Computed values

crystal & symmetry & functional & result \\
\hline
tetragonal Ca$_2$Au$_7$Ga & P-4m2 & r2SCAN meta-GGA & electrons per atom (filled shells, Au 5d) 9.8; band centre from the Fermi level (filled shells, Au 5d) -4.54 eV; electrons per atom (filled shells, Ga 4s) 1.5; band centre from the Fermi level (filled shells, Ga 4s) -6.06 eV; electrons per atom (filled shells, Ga 4p) 2.4; band centre from the Fermi level (filled shells, Ga 4p) -3.59 eV \\
triclinic C$_{22}$H$_{24}$N$_4$NiO$_8$ & P-1 & r2SCAN+rVV10 & electrons per atom (filled shells, N 2p) 3.3; band centre from the valence band top (filled shells, N 2p) -5.48 eV; electrons per atom (filled shells, H 1s) 0.6; band centre from the valence band top (filled shells, H 1s) -6.71 eV; electrons per atom (filled shells, Ni 3d) 8.3; band centre from the valence band top (filled shells, Ni 3d) -1.37 eV \\
cubic AgMn$_2$Te$_4$ & Fd-3m & r2SCAN+rVV10 & electrons per atom (filled shells, Te 5p) 4.6; band centre from the Fermi level (filled shells, Te 5p) -2.96 eV \\
hexagonal Ti$_6$RuSb$_2$ & P-62m & r2SCAN meta-GGA & electrons per atom (filled shells, Sb 5p) 3.8; band centre from the Fermi level (filled shells, Sb 5p) -3.90 eV \\
triclinic C$_{11}$H$_{15}$ClN$_2$O$_3$S & P-1 & r2SCAN+rVV10 & electrons per atom (filled shells, C 2p) 2.8; band centre from the valence band top (filled shells, C 2p) -4.62 eV; electrons per atom (filled shells, H 1s) 0.7; band centre from the valence band top (filled shells, H 1s) -5.47 eV; electrons per atom (filled shells, O 2p) 4.8; band centre from the valence band top (filled shells, O 2p) -3.39 eV \\
trigonal CsRbCeF$_6$ & P-31c & r2SCAN meta-GGA & electrons per atom (filled shells, Cs 5p) 6.0; band centre from the valence band top (filled shells, Cs 5p) -4.07 eV; electrons per atom (filled shells, Rb 4p) 6.0; band centre from the valence band top (filled shells, Rb 4p) -6.58 eV; electrons per atom (filled shells, Ce 5d) 1.2; band centre from the valence band top (filled shells, Ce 5d) -1.54 eV \\
orthorhombic V$_5$Rh$_6$Ge & Immm & r2SCAN meta-GGA & electrons per atom (filled shells, Ge 4p) 2.9; band centre from the Fermi level (filled shells, Ge 4p) -4.70 eV \\
CrMnAlC & P-3m1 & r2SCAN meta-GGA & electrons per atom (filled shells, C 2p) 3.2; band centre from the Fermi level (filled shells, C 2p) -5.35 eV \\
monoclinic CsAuSe$_2$S & C2/c & r2SCAN+rVV10 & electrons per atom (filled shells, Cs 5p) 6.0; band centre from the valence band top (filled shells, Cs 5p) -8.26 eV; electrons per atom (filled shells, Au 5d) 9.6; band centre from the valence band top (filled shells, Au 5d) -3.35 eV; electrons per atom (filled shells, Se 4p) 4.4; band centre from the valence band top (filled shells, Se 4p) -2.71 eV \\
BaZnGa2Sn & Imm2 & r2SCAN meta-GGA & electrons per atom (filled shells, Ba 5p) 5.9; band centre from the Fermi level (filled shells, Ba 5p) -13.84 eV; electrons per atom (filled shells, Zn 3d) 10; band centre from the Fermi level (filled shells, Zn 3d) -7.67 eV; electrons per atom (filled shells, Ga 4s) 1.4; band centre from the Fermi level (filled shells, Ga 4s) -6.01 eV \\
tetragonal Zr$_2$RuPdSb$_2$ & I-42d & r2SCAN meta-GGA & electrons per atom (filled shells, Zr 4d) 3.0; band centre from the valence band top (filled shells, Zr 4d) -2.00 eV; electrons per atom (filled shells, Ru 4d) 7.5; band centre from the valence band top (filled shells, Ru 4d) -1.90 eV; electrons per atom (filled shells, Pd 4d) 9.2; band centre from the valence band top (filled shells, Pd 4d) -3.94 eV \\
trigonal TlSrNpBr$_6$ & P-31c & r2SCAN+U & electrons per atom (filled shells, Tl 6s) 2.0; band centre from the valence band top (filled shells, Tl 6s) -4.10 eV; electrons per atom (filled shells, Tl 6p) 0.7; electrons per atom (filled shells, Np 6d) 1.7; electrons per atom (filled shells, Np 5f) 4.2; band centre from the valence band top (filled shells, Np 5f) -0.30 eV \\
orthorhombic Ba$_2$Au$_3$Sn & Imm2 & r2SCAN meta-GGA & electrons per atom (filled shells, Sn 5p) 3.5; band centre from the Fermi level (filled shells, Sn 5p) -2.08 eV \\
orthorhombic Gd$_3$IO$_8$ & Cmcm & r2SCAN meta-GGA & electrons per atom (filled shells, Gd 5d) 1.1; band centre from the valence band top (filled shells, Gd 5d) -2.42 eV; electrons per atom (filled shells, Gd 4f) 7.1; band centre from the valence band top (filled shells, Gd 4f) -2.35 eV; electrons per atom (filled shells, I 5p) 1.4; band centre from the valence band top (filled shells, I 5p) -6.27 eV \\
orthorhombic Ba$_5$RhBi$_2$ & Pbam & r2SCAN+rVV10 & electrons per atom (filled shells, Bi 6p) 4.9; band centre from the Fermi level (filled shells, Bi 6p) -1.80 eV \\
trigonal Sr$_2$MgAg$_6$ & P-3m1 & r2SCAN meta-GGA & electrons per atom (filled shells, Ag 4d) 9.9; band centre from the Fermi level (filled shells, Ag 4d) -4.88 eV \\
orthorhombic Zr$_2$Mn$_2$In & Cmmm & r2SCAN meta-GGA & electrons per atom (filled shells, Zr 4d) 3.2; band centre from the Fermi level (filled shells, Zr 4d) -1.79 eV; electrons per atom (filled shells, Mn 3d) 5.5; band centre from the Fermi level (filled shells, Mn 3d) -3.00 eV; electrons per atom (filled shells, In 5s) 1.2; band centre from the Fermi level (filled shells, In 5s) -6.19 eV \\
MgPt5P & P4/mmm & r2SCAN meta-GGA & electrons per atom (filled shells, Pt 5d) 9.0; band centre from the Fermi level (filled shells, Pt 5d) -3.35 eV; electrons per atom (filled shells, P 3p) 3.5; band centre from the Fermi level (filled shells, P 3p) -6.07 eV \\
monoclinic YCuSnSe$_3$ & P2$_1$/m & r2SCAN meta-GGA & electrons per atom (filled shells, Se 4p) 4.7; band centre from the valence band top (filled shells, Se 4p) -2.93 eV \\
monoclinic Na$_3$In(PO$_4$)$_2$ & C2/m & r2SCAN meta-GGA & electrons per atom (filled shells, O 2p) 5.1; band centre from the valence band top (filled shells, O 2p) -2.66 eV \\
tetragonal CeIr$_2$Sn$_2$ & P4/nmm & r2SCAN meta-GGA & electrons per atom (filled shells, Ce 5d) 2.0; band centre from the Fermi level (filled shells, Ce 5d) -2.49 eV; electrons per atom (filled shells, Ce 4f) 1.2; band centre from the Fermi level (filled shells, Ce 4f) -0.40 eV; electrons per atom (filled shells, Ir 5d) 8.2; band centre from the Fermi level (filled shells, Ir 5d) -2.62 eV \\
tetragonal Ca$_2$MgCu$_4$Si$_3$ & P-4m2 & r2SCAN meta-GGA & electrons per atom (filled shells, Cu 3d) 9.7; band centre from the Fermi level (filled shells, Cu 3d) -3.59 eV; electrons per atom (filled shells, Si 3p) 3.7; band centre from the Fermi level (filled shells, Si 3p) -2.88 eV \\
monoclinic In$_3$HfF$_9$ & Cc & r2SCAN meta-GGA & electrons per atom (filled shells, In 5s) 1.0; band centre from the valence band top (filled shells, In 5s) -3.73 eV; electrons per atom (filled shells, In 5p) 0.8; band centre from the valence band top (filled shells, In 5p) -3.69 eV; electrons per atom (filled shells, Hf 5d) 1.4; band centre from the valence band top (filled shells, Hf 5d) -6.07 eV \\
NiRuCuGe & F-43m & r2SCAN meta-GGA & electrons per atom (filled shells, Ni 3d) 8.9; band centre from the Fermi level (filled shells, Ni 3d) -1.92 eV; electrons per atom (filled shells, Ru 4d) 7.7; band centre from the Fermi level (filled shells, Ru 4d) -2.59 eV; electrons per atom (filled shells, Cu 3d) 9.7; band centre from the Fermi level (filled shells, Cu 3d) -3.00 eV \\